Simulation summary

YZrZn$_2$, (110) film, ~7 Å thick, indexed on the ordered crystal's axes, outermost Y replaced by La; DFT-r2SCAN; computed E$_g$: 0.0 eV
LiCrCoIO$_6$ (space group R3); DFT-r2SCAN; computed E$_g$: 0.0 eV
D019 Ni$_3$In, point defect Al$_{In}$, 1 in every 6 substituted; DFT-PBEsol (remark: doubtful); total spin magnetic moment of the cell: 2.872 Bohr magnetons
Cd$_2$HgSeTe$_2$ (space group P3m1), neutral point defect Hg$_{Cd}$ (next to 4 Te), 36-atom cell, μ$_i$ = μ$_i$(pure element); DFT-PBEsol; E$_{form}$: 0.5 eV